Simulation summary

Q: What does SevenNet-l3i5 (machine-learned potential) give for KLaHf2O6 (potassium lanthanum hafnium oxide) (Pmm2, orthorhombic) (remark: without LO-TO splitting)?
A: The top zone-centre optical mode is 740 cm-1.

Q: What does r2SCAN give for Ta5W2C7 (R-3m)?
A: The volume is 10.9 Å³ per atom.

Q: What does rev-vdW-DF2 give for ordered SnS0.5Se0.25Te0.25 (Pm, monoclinic)?
A: The volume is 27.4 Å³ per atom.

Task: estimate the LDA result for intermetallic NbMo (Pm-3m, cubic).
Answer: N(E) within ~0.2 eV of E_F 0.569 states/eV per atom, ⟨v_F⟩ 8.759 10⁵ m/s and ΔE relative to Cmm2 -59.13 meV/atom

Task: estimate the AM05 result for cementite-type Pd3P (+1.6% strain along the [010] axis, no transverse cell relaxation).
Answer: N(E) within ~0.4 eV of E_F 0.387 states/eV per atom

Q: What does revPBE give for W4Ag3 (Fmm2)?
A: The calculated VBM–CBM gap is 0.00 eV.

Task: estimate the LDA result for gold monoiodide (P63mc, hexagonal).
Answer: calculated VBM–CBM gap 0.00 eV

Q: What does GLLB-SC give for ZrSiC2 (Cm, monoclinic) (-2% uniaxial deformation along [001])?
A: The calculated VBM–CBM gap is 0.62 eV.

Task: estimate the r2SCAN result for PbGe3Se4 (Pm, monoclinic).
Answer: directionally averaged hole effective mass (harmonic mean) 0.483 m₀

Q: What does WC give for ordered Ba0.5Sr0.5RuO3 (Imm2, orthorhombic) ((001) plane strained biaxially by -1%)?
A: The calculated VBM–CBM gap is 0.00 eV.

Task: estimate the PBE result for HfMoN2 (P-6m2) (-1% biaxial strain in the (0001) plane).
Answer: volume 10.8 Å³ per atom

Task: estimate the PBE+D3(BJ) result for ordered GaTe0.5Se0.5 (P-3m1, trigonal) (-2.4% uniaxial deformation along [0001]).
Answer: E_strain 2.189 meV/atom and uniaxial stress σ (positive in tension) -1.015 GPa

Task: estimate the PBE result for ScAlN2 (C2/m) (+0.8% biaxial strain in the (010) plane).
Answer: calculated VBM–CBM gap 0.79 eV

Task: estimate the WC result for Na2Zn2CSe (P4mm).
Answer: calculated smallest valence-to-conduction band gap at the same k-point 0.673 eV

Q: What does r2SCAN give for Ta2NbN3 (P3) (-2.4% uniaxial strain along [11-20], other dimensions held) (remark: doubtful: the average over energy may be far from the value at the Fermi level itself, and can even change the other way)?
A: The N(E) within ~0.4 eV of E_F is 0.107 states/eV per atom.

Task: estimate the PBEsol result for Mo6C5 (C2/m) (+3% uniaxial strain along [100]).
Answer: unit-cell parameter a 5.464 Å, b-axis lattice constant 9.168 Å, lattice constant c 5.234 Å, volumetric mass density 8.570 g/cm³, average nearest-neighbor distance ⟨d_NN⟩ 2.065 Å and distance from carbon to the closest atom in its first coordination shell 1.996 Å